Computed values

formula	symmetry	system	method	electron affinity [eV]
CaGeO3 perovskite	Pnma	(001) surface, 5.3 Å film	LDA	2.91